orthorhombic TaPt3 in Pmmn was studied in r2SCAN, where its density equals 20.40 g/cm³, its energy above competing phases equals -73 meV/atom, its cohesive energy equals 7.01 eV/atom and its states at Fermi level equals 0.50 per eV per atom.
Within r²SCAN+rVV10, cubic Bi12NbO20 in I23 is found to have a net moment of 0.00 μB per atom.
In the lab, YSi (Cmcm) shows a density of 4.53 g/cm³ (X-ray). Within r²SCAN+rVV10, CrB-type YSi in Cmcm is found to have a density of 4.50 g/cm³, an energy above competing phases of -79 meV/atom, a cohesive energy of 5.50 eV/atom and a states at Fermi level of 0.47 per eV per atom.
Within r2SCAN, monoclinic Zr2Ni6Rh in C2/m is found to have a bulk modulus of 198 GPa.